First-principles data

the reaction CH3OH* → CH2OH* + H* on Rh(111) precovered with 1.9 (EtCp) per nm², 1.57 nm² cell by rev-vdW-DF2 (remark: this method missed its lab check on clean surfaces' barriers) -> activation energy (Ea) relative to the adsorbed reactant state 0.91 eV, activation energy of the reverse reaction from the separately adsorbed products 0.95 eV, saddle-point energy with respect to the gaseous reactant 0.31 eV
(CH3)3CNH2* dissociation to CH3C(CH2)(CH3)NH2* and H* on Ir(111) with 1.9 preadsorbed methylcyclopentadienyl groups per nm², supercell area of 1.61 nm² by rev-vdW-DF2 (remark: this method missed its lab check on clean surfaces' barriers) -> activation energy (Ea) relative to the adsorbed reactant state 0.88 eV
reaction CF* → C* + F* on Ru(0001) precovered with 3.9 CN per nm², supercell area of 1.02 nm² by r²SCAN+rVV10//rev-vdW-DF2 (remark: the same calculation in rev-vdW-DF2 missed its lab check on clean surfaces' barriers) -> activation energy (Ea) relative to the adsorbed reactant state 1.17 eV, activation energy of the reverse reaction from the separately adsorbed products 1.16 eV, ΔETS relative to the clean surface (gas-phase reference for both) 0.54 eV